DFT results

Crystal, Symmetry, System, Functional, Remark, Result, experiment
VScSi2(100), "Pmn2_1, #31", 3.6 Å film, WC, -, workfunction 4.0 eV, -
Cr2CoO4 spinel, -, "neutral point defect V_Cr, 28-atom cell", r²SCAN, -, average outward relaxation of the first-neighbor shell around the defect 0.194 Å; max. displacement of host atoms 0.225 Å, -
Sb2S3, -, "point defect I_S (6-fold site) in a sheet, under -0.5% of biaxial strain in its plane, 8.33% I", HSEsol, -, theoretical occupied-unoccupied gap 0.000 eV, -
TiSi, -, "(001) film, about 10 Å thick, with C for the outermost Si", LDA, -, workfunction 3.4 eV, -
Ti2TaC3, "Immm, #71", -, PBEsol, doubtful: it includes the strain energy of another functional's geometry, ΔEf -0.9 eV per atom, -
Co2CaAs2(101), "I4/mmm, #139", 3.7 Å film, r²SCAN, -, density of states N(E) averaged over approximately EF ± 0.2 eV 0.576 states/eV per atom; DOS spin polarization near EF 2.49 %; maximum local spin moment 1.043 μB, -
Ga2AlP2As, P3m1, "Se substituting for As, 1 in 4", r²SCAN, -, ΔE_sub 0.7 eV, -
anatase HfO2(110), "I4_1/amd, #141", 7.0 Å film, LDA, -, ionisation energy 6.2 eV, -
SnSiO4, P21, -, rigid-ion Morse (force field), doubtful: it relaxed to a cell whose proportions differ from the given one's by over 8%, volume per atom 15 A^3/atom, -
AlBAs2(11-20), "R3m, #160", 9.3 Å film, PBE, -, surface energy per unit area 0.5 J/m2, -
NbGaO4(100), "C2/m, #12", 6.0 Å film, LDA, doubtful: it includes the strain energy of another functional's geometry, surface energy per unit area 0.8 J/m2, -
Ti4NbRu5, P4/m, "(101) surface, 5.6 Å film", LDA, -, density of states N(E) averaged over approximately EF ± 0.2 eV 0.875 states/eV per atom, -
MoTaS3Se, "P3m1, #156", "neutral point defect V_S (site 3 of 3), 24-atom cell, from the pure elements", PBE+D3(BJ), -, E_f 3.2 eV, -
rocksalt PbTe(001), "Fm-3m, #225", 12.9 Å film, PBEsol, -, ionisation energy 4.6 eV, PbTe (Fm-3m): ionisation energy 5 eV (photoemission threshold)
Ga6AsN5, "P31m, #157", "point defect Pb_Ga (site 2 of 3), 1 in 18", PBE, -, ΔE_sub 2.9 eV, -
ordered Mg0.25Cd0.5Zn0.25O, "Pm, #6", "neutral point defect V_Cd (site 2 of 2), 32-atom cell", r²SCAN, -, theoretical largest eigenvalue gap in the neighborhood of the Fermi level 1.112 eV; theoretical occupied-unoccupied gap 0.000 eV, -
ordered Ge0.5Si0.5O2(110), "C222_1, #20", 15.0 Å film, PBEsol, -, surface energy per unit area 1.0 J/m2, -
ordered Cd0.6Hg0.4Se(100), "I-4m2, #119", 4.3 Å film, LDA, -, E_vac − E_CBM 4.1 eV, -
CuCo(11-20), "R-3m, #166", 6.2 Å film, PBE, -, magnetization M 0.9 Bohr magnetons per atom, -
rock-salt YSb, Fm-3m, "neutral Li interstitial, 32-atom cell", PBEsol, -, max. displacement of host atoms 0.189 Å, -
Si5C2Ge3, Cm, "neutral C vacancy (site 1 of 2), 30-atom cell", PBEsol, -, density of states N(E) averaged over approximately EF ± 0.4 eV 0.185 states/eV per atom, -
Mg2GeO4, "Imma, #74", "neutral point defect V_Mg (site 1 of 3), 28-atom cell", PBEsol, -, theoretical largest eigenvalue gap in the neighborhood of the Fermi level 3.212 eV; theoretical occupied-unoccupied gap 0.000 eV, "Mg2GeO4 (spinel, Fd-3m): optical gap 5.1 eV (film, spectroscopic ellipsometry)"
Na2LiAg2F5, Imm2, -, vdW-DF, doubtful: the cell and its end members may not have kept one structure, energy relative to the composition-weighted average of Na3Ag2F5 and Li3Ag2F5 in their Immm forms 6.179 meV/atom, -
ZnCdMgO3, "Imm2, #44", -, HSE06@PBE, -, theoretical energy gap 2.3 eV, -